Computed values

r²SCAN+rVV10//rev-vdW-DF2 gives the reaction Mo((CH3)3CN)2Cl2* → Mo((CH3)3CN)2Cl* + Cl* on Mo(110) precovered with 11.4 H per nm² (1.75 nm² cell) (remark: the same calculation in rev-vdW-DF2 missed its lab check on clean surfaces' barriers; the barrier may be too high, as the path starts above the reactants' lowest state) an activation barrier from the adsorbed reactant of 0.66 eV and an energy of the transition state relative to the gas-phase reactant of -4.15 eV. PBEsol predicts that Ru (Fm-3m) (in hydrostatic tension) (remark: not checked against measurements; in r2SCAN an instability sets in before the peak) has an ideal hydrostatic tensile strength (first peak of the true stress) of 50.3 GPa and an engineering mean linear strain at the peak stress of 14 %. DD-PBE0 on HSE06 geometries gives Sc on Zr's site next to interstitial H in monoclinic ZrO2 (P21/c) (charge +1, spin 1/2, about C1 symmetry, nucleus: O with 3 Zr at 2.06 to 2.15 Å, 2.74 Å from the atom with the most spin) (remark: a lower, rearranged state exists) an isotropic ¹⁷O hyperfine coupling a of -4.98 MHz, an axial ¹⁷O hyperfine coupling b (A∥ = a + 2b) of -7.43 MHz, a quadrupole coupling eQVzz/h of ¹⁷O of 0.75 MHz and a net spin on the atom (in its Voronoi cell) of 0.042 electrons. rev-vdW-DF2 predicts that the elementary step AlClI3* → AlI3* + Cl* on the Al/Cu-terminated η2-CuAl(001) surface, with cell axes ordered b < c < a (remark: this method puts whole depositions too far uphill) has a reaction energy (each species adsorbed separately) of -0.05 eV. r²SCAN ΔSCF on r²SCAN+rVV10 geometries predicts that an F atom (bonded to C; F-C 1.37 Å; one of 4 alike) of intact adsorbed hexafluorobutadiene on bare GaAs(110) (coverage 0.74 per nm²) (remark: not checked against measurements) has a core-level F 1s binding-energy shift (relative to F bonded to C in gaseous C4F6, a mean over 4 such atoms) of -2.60 eV, an initial-state part of the F 1s shift (relative to F bonded to C in gaseous C4F6, a mean over 4 such atoms) of -0.56 eV and a final-state (screening) part of the F 1s shift (relative to F bonded to C in gaseous C4F6, a mean over 4 such atoms) of -2.04 eV. PBEsol ΔSCF on r²SCAN+rVV10 geometries predicts that a Sn atom (bonded to 4 Cl, and to 2 O of the surface) of intact adsorbed SnCl4 on amorphous HfO2 with 6.7 OH groups/nm² (coverage 0.84 per nm²) (remark: its lab check passed, but had no case like this; one small patch, and a learned potential made the glass; its calibration, in a metal, may not carry over) has a core-level Sn 3d5/2 binding energy (from the vacuum level of the adsorbate-free surface, calibrated to one measured line) of 491.67 eV. r²SCAN+rVV10 gives the etch step *InF3 + *O + HF(g) + HF(g) → *InF3-F + *O-H + HF(g) (HF splitting its H-F bond over InF3 and O, with a second HF as the proton's relay) on bixbyite In2O3(111) with a fluorinated surface holding 10.1 F per nm² (at a site with one In that starts bonded to O at 2.09, O at 2.17, O at 2.29, F at 2.11, F at 2.16 and F at 2.24 Å, 1.78 nm² cell) (remark: the saddle covers only a later part of the step; the surface has many forms, and lower ones may exist) a zero-point correction to the activation barrier (from the adsorbed state) of 0.02 eV and a zero-point correction to the transition-state energy (relative to the separated reactants) of 0.14 eV. r²SCAN+rVV10 gives the reaction O-SiCl3* + OH → O-SiCl2(OH)* + Cl (ligand's substitution by a radical; following O-H* + SiCl4 → O-SiCl3* + HCl; the grafted Si is bonded to one O of the surface) on α-cristobalite SiO2(101) with 4.9 single silanols per nm² (1.63 nm² cell) a zero-point correction to the activation barrier (from the adsorbed state) of 0.03 eV, a zero-point correction to the transition-state energy (relative to the separated reactants) of 0.07 eV, a zero-point correction to the adsorption energy before reaction of 0.04 eV and a zero-point correction to the reaction energy (from the separated reactants to the separated products) of 0.12 eV. LDA predicts that zinc blende AlN with Sr on 8.33% of the cation sites and Si on 8.33% of the cation sites (stress-free, one quasi-random Al40Sr4Si4N48 cell) (remark: not checked against measurements) has a lattice constant a of 4.413 Å. optB88-vdW//rev-vdW-DF2 predicts that SiBrN(CH3)2* → SiN(CH3)2* + Br* on the Si/Ti-terminated C54-TiSi2(131) surface (lattice parameters a < b < c) (remark: the same calculation in rev-vdW-DF2 missed its lab check; a pose with a barely broken bond is lower; an earlier saddle may be higher) has an activation barrier from the adsorbed reactant of 0.24 eV. RPBE//rev-vdW-DF2 gives CH3CH(CH)NCHCNC(CH3)CH3(a) → CH3C(CH3)NCCHN(a) + CH3CHCH(a), CoSi2(110), Co/Si termination an activation barrier from the adsorbed reactant of 0.71 eV. HSE06 predicts that the F–Sc complex (F_i–Sc_Ga) in wurtzite GaN (P6_3mc) (charge 0, spin 1/2, about Cs symmetry, nucleus: Ga with 4 N at 1.94 to 1.95 Å, 4.15 Å from the atom with the most spin, mean of 2 alike) (remark: this charge is never the stable one) has a quadrupole coupling eQVzz/h of ⁶⁹Ga of -1.20 MHz, a field-gradient asymmetry η of 0.44, a net spin on the atom (in its Voronoi cell) of 0.002 electrons, a net p spin on the atom (in its PAW sphere) of 0.001 electrons and a net d spin on the atom (in its PAW sphere) of 0.001 electrons. r²SCAN gives a Ga atom (bonded to 4 O; 2.39 Å from the defect) at interstitial H (charge +1; as a hydroxyl; nearest metals Ga at 2.4 Å, Ga at 2.5 Å, Ga at 2.5 Å, Ga at 2.6 Å and Ga at 3.0 Å) in am-Ga2O3 (remark: such values missed their lab check; a learned potential made the glass) a quadrupole coupling C_Q of ⁷¹Ga of 22.8 MHz and a field-gradient asymmetry η of 0.78. r²SCAN ΔSCF on r²SCAN+rVV10 geometries gives an F atom (in a molecule with no bond to the surface; bonded to C; F-C 1.31 Å; one of 4 alike) of intact adsorbed hexafluorobutadiene on amorphous Al2O3 with 7.2 OH per nm² (coverage 0.90 per nm²) (remark: its lab check passed, but had no case like this; one small patch, and a learned potential made the glass; the surface is metastable, as it has a lower form) a core-level F 1s binding energy (from the vacuum level of the adsorbate-free surface, calibrated to one measured line) of 693.50 eV. ωB97M-V//ωB97X-D3(BJ) predicts that the gas-phase ligand exchange RuOF4 + SiH2I2 → RuOF3I + SiH2FI (remark: not checked against measurements) has a reaction enthalpy at 298 K of -129.9 kJ/mol, a Gibbs energy of reaction at 100 °C and 1 bar of -136.5 kJ/mol, a Gibbs energy of reaction at 200 °C and 1 bar of -138.4 kJ/mol, a Gibbs energy of reaction at 300 °C and 1 bar of -140.3 kJ/mol and a Gibbs energy of reaction at 400 °C and 1 bar of -142.2 kJ/mol. detailed balance with unit sticking on optB88-vdW//rev-vdW-DF2 predicts that CH3I adsorbed on Al/Cu-terminated θ-CuAl2(101) (remark: the same calculation in rev-vdW-DF2 missed its lab check on binding energies) has a log10 of the desorption rate constant in s⁻¹ (200 °C) of 10.2, a log10 of the desorption rate constant in s⁻¹ (300 °C) of 10.9 and a log10 of the desorption rate constant in s⁻¹ (400 °C) of 11.4. PBEsol predicts that GaN:Ca (rock salt, 18.8 cation% Ca, 6.25% of N sites vacant for charge compensation) (stress-free, one quasi-random Ga39Ca9N45 cell) (remark: not checked against measurements) has a lattice constant a of 4.427 Å. r²SCAN on HSE06 geometries predicts that an Al dopant on an Y site (AlY) in cubic Y2O3 (Ia-3) (charge +2, spin 1, on the Y site with 6 O at a mean 2.28 Å, about C2 symmetry, nucleus: Y with 6 O at 2.21 to 2.37 Å, 2.32 Å from the atom with the most spin, mean of 2 alike) has a net spin on the atom (in its Voronoi cell) of -0.007 electrons. DD-PBE0 on HSE06 geometries gives the O–S complex (O_i–S_C) in 4H-SiC (4H polytype, charge +1, spin 1/2, on the quasi-cubic site of C, about C1 symmetry, nucleus: C with 3 Si at 1.80 to 1.90 Å, with the most spin) (remark: this charge is never the stable one) an isotropic ¹³C hyperfine coupling a of 67.8 MHz, an axial ¹³C hyperfine coupling b (A∥ = a + 2b) of 57.2 MHz and a net spin on the atom (in its Voronoi cell) of 0.595 electrons. r²SCAN+rVV10 gives HfS2 (P-3m1) (1T polytype, in shear on (0001) along [2-1-10], other stresses relaxed) (remark: the indices depend on the axes' setting, which may be turned 180° about c from the usual one) a volume change (at 9.5% shear strain) of 1.4 %, a volume change (at 10.5% shear strain) of 1.7 % and a volume change (at 14% shear strain) of 2.4 %. transition-state theory on HSE06//r²SCAN+rVV10 with r²SCAN+rVV10's prefactor gives a single Na adatom on Si(100)-(2×1), with one OH and one H on each dimer, and every OH on the same side of the row (remark: the same calculation in r2SCAN+rVV10 missed its lab check on barriers; may depend on the cell and k-mesh) a rate per path of hopping in the second easiest direction (25 °C) of 0.022 s⁻¹, a rate per path of hopping in the second easiest direction (100 °C) of 15 s⁻¹, a rate per path of hopping in the second easiest direction (250 °C) of 25000 s⁻¹ and a rate per path of hopping in the second easiest direction (400 °C) of 1.5e+06 s⁻¹. transition-state theory on rev-vdW-DF2//r²SCAN+rVV10 predicts that the reaction NH2* → NH* + H* (ligand's decomposition on a metal; following NH3 → NH2* + H) on adsorbate-free Cu(111) (0.88 nm² cell) (remark: not checked against measurements) has a log10 of the rate constant of crossing the barrier in s⁻¹ (100 °C) of -4.0, a log10 of the rate constant of crossing the barrier in s⁻¹ (200 °C) of -0.4, a log10 of the rate constant of crossing the barrier in s⁻¹ (300 °C) of 1.9 and a log10 of the rate constant of crossing the barrier in s⁻¹ (400 °C) of 3.6. HISS gives an O vacancy in amorphous Ga-Zn oxide (Ga:Zn = 5:1) (174-atom sample no. 5) (remark: a learned potential made the glass; not checked against measurements; corrected for the glass's own relaxation) a long-range migration barrier from the deepest site (charge +2) of 1.47 eV. rev-vdW-DF2 gives SiH2SiH2 on Si-terminated Mo3Si(110) with 4.4 Cl atoms per nm² preadsorbed (1.35 nm² cell) a net Bader charge on the adsorbate of -0.32 e, a work function change on adsorption of -0.02 eV and a highest harmonic wavenumber of the adsorbate of 2161 cm-1. r²SCAN gives the Zn–O complex (ZnAl–ON) in wurtzite AlN (P6_3mc) (charge 0, atom: Al with 1 O at 1.87 Å and 3 N at 1.87 to 1.88 Å, 1.9 Å from the defect) a Bader charge of Al (ground state) of 2.43 e and a change in the Bader charge of Al (from the perfect crystal) of 0.02 e. DD-PBE0 on HSE06 geometries gives a substitutional S dopant (SC) in C (Fd-3m) (charge -1, spin 1/2, about C2v symmetry, nucleus: C with 4 C at 1.53 to 1.56 Å, 3.07 Å from the atom with the most spin, mean of 4 alike) (remark: probably depends on the cell's size) an isotropic ¹³C hyperfine coupling a of 25.9 MHz, an axial ¹³C hyperfine coupling b (A∥ = a + 2b) of 0.73 MHz and a net spin on the atom (in its Voronoi cell) of 0.008 electrons. r²SCAN predicts that an O atom (neighbours Zn at 1.90 Å (which has 4 O), Zn at 1.93 Å (3 O), Zn at 1.98 Å (2 O); 2.61 Å from the defect) at an O vacancy with one H 2.9 Å away (charge -1; as H on metal; the missing O was bonded to 1 Ga and 3 Zn; the metals nearest to the vacant site are Zn at 1.7 Å, Ga at 1.7 Å, Zn at 1.7 Å, Zn at 2.6 Å and Zn at 2.9 Å) in amorphous In-Ga-Zn-O (In:Ga:Zn = 1:3:6) (remark: such values missed their lab check; a learned potential made the glass; metals trap two of the electrons, and in HSE06 such forms are almost never as stable as charge +1) has a quadrupole coupling C_Q of ¹⁷O of 2.47 MHz and a field-gradient asymmetry η of 0.69. PBEsol on r²SCAN geometries predicts that Y diffusing by the vacancy mechanism in OsAl (Pm-3m) (on Os's site, paired with a vacancy of Os) (remark: not checked against measurements) has a solute-vacancy binding energy (positive if they attract) of 0.17 eV. TASK predicts that an Al vacancy close to the SiO2/Al0.25Ga0.75N interface for the two polar orientations of Al0.25Ga0.75N (0.6 Å into the Al0.25Ga0.75N from interface 1, the metal face, (0001), of Al0.25Ga0.75N against SiO2, at a site bonded to 3 N + 1 O) (remark: one site in one model; the defect moves or rebonds away from this site; includes a wider rearrangement of the stack; not converged with the cell's size; the same calculation in HSE06 missed its lab check) has an effective correlation energy U (charge +3) of 1.47 eV. ωB97M-V/SMD//B3LYP-D4 gives the aqueous cleavage of the Al-N bond of Al(OH)F(H2O)-NHAl(OH)2(H2O) (a cluster model of AlN) by HF with H3O⁺ (3 further explicit waters, etchant at 1 mol/L, its parts already together, a path on which the metal first binds the new group) (remark: this method missed its lab check; the metal has fewer neighbors than in many solids, so may react far more easily than its film; the metal may hold too few waters; ωB97M-V's barriers on metals are below measured ones; forms with a further bridge, which can be much lower, were left out) a gas-phase electronic part of the Gibbs energy barrier at 25 °C of 174.4 kJ/mol, a continuum solvation part of the Gibbs energy barrier at 25 °C of -122.9 kJ/mol, a zero-point part of the Gibbs energy barrier at 25 °C of -1.3 kJ/mol, a thermal enthalpy part of the Gibbs energy barrier at 25 °C of -2.2 kJ/mol and an entropic (-TΔS) part of the Gibbs energy barrier at 25 °C of 5.1 kJ/mol. r²SCAN predicts that Cr at the coincidence interface of Cu(111) with N-terminated WC-type TaN(0001) (most stable site, one solute atom per 0.66 nm², matched at 4:3 surface cells, rotated by 30°, TaN strained by -0.6% and -0.6%) (remark: an idealized interface, with no sites tried inside the TaN; the two sides sheared, so it depends on the coverage) has a shortest Cr-N distance from the solute of 1.93 Å, a shortest Cr-Cu distance from the solute of 2.51 Å, a Bader charge of the Cr solute of 1.22 e, a Hirshfeld magnetic moment of the Cr solute of 2.50 μB and a Voronoi volume of the Cr solute of 10.7 Å³. r²SCAN+rVV10 gives an N atom (in C2H6N; bonded to 2 C, and to 2 Pd of the surface) of the adsorbed product of the step Ti(NMe2)4 → Ti(NMe2)3* + NMe2* on bare Pd(111) (coverage 0.95 per nm²) (remark: the product may have lower forms) a bond length N-C of 1.46 Å, a shortest bond length N-Pd (to the surface) of 2.07 Å, a longest bond length N-Pd (to the surface) of 2.19 Å and a height above the adsorbate-free surface's top heavy atom of 1.8 Å.